Calculated properties

| formula | space group | case | functional | remark | result |
|---|---|---|---|---|---|
| bare (0001) face of ruthenium | - | reaction [C4H7O]* + Ru(tmm)(CO)3 → [C4H7O]Ru(tmm)(CO)2* + CO (Ru(tmm)(CO)3 = tricarbonyl(trimethylenemethane)ruthenium) at a full inhibitor layer of butanal (bound by butanal → C4H7O* + ½ H2; 3.8 per nm²), less one molecule per cell,, surface cell area 1.57 nm², p = 10 Pa | transition-state theory on rev-vdW-DF2//r2SCAN+rVV10 | not checked against measurements; from a constrained structure, not a true saddle; the separated products may be too high; with estimated vibrations | log10 of the net turnover frequency in s⁻¹ at 150 °C, neglecting competing reactions -0.1; log10 of the net turnover frequency in s⁻¹ at 250 °C, neglecting competing reactions 0.0; log10 of the net turnover frequency in s⁻¹ at 350 °C, neglecting competing reactions 0.1 |
| gaseous Ru(OH)3 | - | name: trihydroxoruthenium | ωB97M-V//ωB97X-D3(BJ) | not checked against measurements; a ground state's spin is unsure | EA_ad 1.37 eV; VDE (anion) 1.45 eV |
| theta-Al2O3 | - | Va_O defect, charge -1, spin 1/2, on the O site with 3 Al at a mean 1.79 Å, about Cs symmetry, nucleus: O with 4 Al at 1.88 to 1.98 Å, 4.4 Å from the atom with the most spin, mean of 2 alike | PBEsol on HSE06 geometries | - | a_iso(¹⁷O) -18.8 MHz; A_dip(¹⁷O) (A∥ = A_iso + 2A_dip) -3.22 MHz; oxygen-17 quadrupole coupling constant (QCC) -0.53 MHz; integrated spin magnetization in the atom's Voronoi volume 0.026 electrons |
| tetragonal Al3V | #139 | Va_Al defect, Al3Ti-type structure | DFT (r2SCAN) | not checked against measurements; uses lower magnetic states in which it wasn't relaxed | migration volume in the basal plane -0.1 Å3; in-plane attempt frequency ν* (Vineyard), basal plane 11 THz; modulus of the saddle-point imaginary phonon frequency for migration perpendicular to the c axis 3.8 THz |
| low quartz (SiO2) | - | Cr_Si defect, charge 0, spin 1, about C2 symmetry, nucleus: O with 2 Si at 1.61 to 1.62 Å, 3.53 Å from the atom with the most spin, mean of 2 alike | hybrid DFT (HSE06) | - | a_iso(¹⁷O) -0.53 MHz; A_dip(¹⁷O) (A∥ = A_iso + 2A_dip) -0.28 MHz; oxygen-17 quadrupole coupling constant (QCC) -5.43 MHz; EFG asymmetry (Vxx − Vyy)/Vzz 0.19; integrated spin magnetization in the atom's Voronoi volume 0.001 electrons; net p-electron spin within the atom's projector augmented-wave sphere 0.001 electrons |
| tetragonal TiAl | #123 | S_i defect, most stable position, S coordination: 4 Ti + 2 Al | DFT (r2SCAN) | run without spin, though r2SCAN would give the crystal moments | minimum S-Ti distance 2.24 Å; minimum S-Al distance 2.29 Å; distance between the S atom and the closest Ti site of the perfect lattice 1.99 Å |
| a-Si3N4 slab terminated by NH2 (4.3 nm⁻²) and NH (4.3 nm⁻²) | - | (cyclopentadienyl)tris(dimethylamido)hafnium adsorbed on a full inhibitor layer of butyltrihydroxysilane (bound by Si(nBu)(OH)3 + NH2* → SiC4H11O3* + NH3; 3.4 per nm²), slab cell with a surface area of 1.16 nm² | transition-state theory on optB88-vdW//r2SCAN+rVV10 | not checked against measurements; one patch of a glass that a learned potential made; the slab has a lower form; with estimated vibrations | common logarithm of k_des in s⁻¹ for the molecularly adsorbed species leaving intact at 150 °C 8.1; common logarithm of k_des in s⁻¹ for the molecularly adsorbed species leaving intact at 250 °C 10.2; common logarithm of k_des in s⁻¹ for the molecularly adsorbed species leaving intact at 350 °C 11.6 |
| GaN | - | Sb_N defect, energetically preferred configuration in each charge state | DD-r2SCAN | the spin is unsure; not checked against measurements | Ω_rel for q = +2 with EF at the valence-band maximum 23.1 Å3; relaxation volume at charge +2, Fermi level at the bottom of the conduction band 35.2 Å3; dΔE_f/dε for (001) in-plane biaxial strain (positive in tension), q = +2, εF = 0 at the VBM -419 meV/%; strain derivative of the defect formation energy under uniaxial tension along [100], charge state +2, Fermi level at the VBM -141 meV/% |
| EtCOOH adsorbed on bare C54-TiSi2(001) | - | coverage 0.64 per nm², intact | rev-vdW-DF2 | may include a relaxation of the slab itself; the thin slab distorts; the surface is metastable, as it has a lower form; a bond of the surface opens | shortest O-Ti bond length between adsorbate and surface 2.15 Å |
| C49 HfSi2 | #63 | J ⟂ [100] within the (011) surface plane, single crystal, Fuchs-Sondheimer-type diffuse surfaces with p = 0 | r2SCAN + a Boltzmann size-effect model | not checked against measurements; its bulk resistivity comes from a calculation that missed its lab check | resistivity of a 5 nm wide square wire at 295 K 125 μΩ·cm; resistivity of a 10 nm wide square wire at 295 K 79.7 μΩ·cm; resistivity of a 20 nm wide square wire at 295 K 56.6 μΩ·cm |
| the reaction CH3NH2* → CH3* + NH2* on N/Ti-terminated TiN(100) | - | - | rev-vdW-DF2 | this method missed its lab check | activation barrier relative to the adsorbed reactant 2.05 eV; transition-state energy relative to the gas-phase reactant 1.03 eV |
| hydroxylated monoclinic HfO2(-111), with 2.3 terminal OH and 2.3 bridging OH per nm² | - | C atom (in C9H17HfN2O3; bonded to H, 2 C and Hf; one of 5 alike) of the adsorbed product of the step O-Hf(C5H5)(NMe2)2* + O3 → O-Hf(C5H5)(NMe2)(NMeCH2-OOOH)* (earlier: HfCp(NMe2)3 binds at O-H and loses NMe2 as HNMe2), coverage 0.76 per nm² | PBEsol ΔSCF on r2SCAN+rVV10 geometries | its lab check passed, but had no case like this; the product may have lower forms | C 1s core-level binding energy (CLBE, from the surface's pre-adsorption vacuum level, aligned to one measured peak) 289.72 eV |